Computed values

Formula  Space group  Case  measured  Method  Remark  Result
HfZr3Ta2N6  Cm  Cl substituting for N (next to 2 Hf, 2 Ta and 2 Zr), 1 in 18  -  DFT-PBEsol  -  density of states within about 0.4 eV of the Fermi level 0.351 states/eV per atom
(10-11) α-rhombohedral B surface  -  4.0 Å film  -  DFT-r2SCAN  -  ionization energy 5.3 eV
In6SrBa4  P-6m2, No. 187  neutral vacancy on the indium sublattice (5-fold site), 33-atom cell, from the pure elements  -  DFT-PBEsol  -  formation energy 1.0 eV
Ru2LaSiAs  I4mm, No. 107  neutral vacancy on the silicon sublattice, 25-atom cell  -  DFT-r2SCAN  -  mean outward shift of the defect site's first shell of neighbours 0.041 Å; largest shift of a host atom 0.058 Å
hcp Co  P6_3/mmc, No. 194  -  ordered moment 1.72 μB (for Co, 0 K, neutron diffraction)  DFT-PBEsol  -  largest spin moment on one atom 1.639 μB
NiPt4Fe4  I4/mmm, No. 139  -  -  PBEsol+DMFT  -  largest lasting moment of a d shell in the paramagnet 2.456 μB; largest instantaneous moment of a d shell 2.739 μB
NbLuO4  P2/c, No. 13  -  -  DFT-r2SCAN  -  density 7.766 g/cm³; mean distance to the nearest neighbour 1.961 Å; lattice constant a 5.057 Å; lattice constant b 5.362 Å; lattice constant c 5.257 Å; β of the conventional cell 95.28 °
ZrTaCSn  P-3m1, No. 164  -  -  PET-OMAD-S (machine-learned potential)  -  shear modulus (Hill average) 77.50 GPa; Young's modulus (Hill average) 197.7 GPa; elastic constant C11 229.6 GPa; elastic constant C12 86.95 GPa; elastic constant C13 113.0 GPa; elastic constant C33 237.8 GPa
Ba2BiTaO6  R-3  Y substituting for Ba, 1 in 6  -  DFT-HSE06  doubtful: it includes the strain energy of another functional's geometry  substitution energy 0.3 eV
YInCu2Sn2S6  C2  -  -  DFT-HSE06  -  median energy of the optical transitions 4.966 eV
Pd8PtAs2  P-1, No. 2  neutral vacancy on the arsenic sublattice, 33-atom cell  -  DFT-PBEsol  -  density of states within about 0.4 eV of the Fermi level 0.797 states/eV per atom
(110) Zn2AuTi surface  Fm-3m, No. 225  8.7 Å film  -  DFT-r2SCAN  -  surface energy 1.2 J/m²
Ga3CoLa3Ge2  P31m, No. 157  neutral gallium antisite on the lanthanum site, 27-atom cell, from the pure elements  -  PET-OMat-S (machine-learned potential)  -  formation energy 2.3 eV
CuAl2-type FeGe2  -  iron-site cobalt, 1 in 8  -  PBEsol+DMFT  -  largest lasting moment of a d shell in the paramagnet 1.007 μB; largest instantaneous moment of a d shell 1.921 μB
Ga4InTe7  Pmn2_1, No. 31  neutral vacancy on the tellurium sublattice (site 3 of 4), 24-atom cell, from the pure elements  -  DFT-PBEsol  doubtful  formation energy 1.0 eV
NbRu2Cu  P4/mmm  neutral Cu-on-Nb antisite, 32-atom cell, from the pure elements  -  BEEF-vdW  doubtful: it includes the strain energy of another functional's geometry  formation energy 2.0 eV
CrZr3Se6  R-3, No. 148  -  -  DFT-r2SCAN  -  density of states within about 0.4 eV of the Fermi level 0.435 states/eV per atom; spin polarisation near the Fermi level 7.23 %; largest spin moment on one atom 3.737 μB
SnLa3Sb2  Immm, No. 71  -  -  PET-MAD-S 1.6 (machine-learned potential)  -  formation energy -1.2 eV per atom
VZrHfS6  R3, No. 146  -  -  rVV10  -  volume 21 Å³ per atom
(100) Ag3Au2Pd2 surface  C2/m, No. 12  8.8 Å film  -  DFT-PBEsol  doubtful  work function 4.6 eV
Ni3RhFe4  Pmma, No. 51  -  -  rMS-RPBEl  -  density of states within about 0.4 eV of the Fermi level 0.851 states/eV per atom; spin polarisation near the Fermi level -35.32 %; largest spin moment on one atom 2.807 μB
skutterudite Fe4EuSb12  -  -  -  DFT-HSE06  not the ground state  largest spin moment on one atom 6.894 μB
InZn2Rh4Mg  P4/mmm, No. 123  magnesium-site gold, 1 in 4  -  DFT (LDA)  doubtful: it includes the strain energy of another functional's geometry  substitution energy 1.6 eV
TaZr2Se5Te  P1, No. 1  neutral vacancy on the tantalum sublattice, 36-atom cell, from the pure elements  -  rVV10  -  formation energy 2.3 eV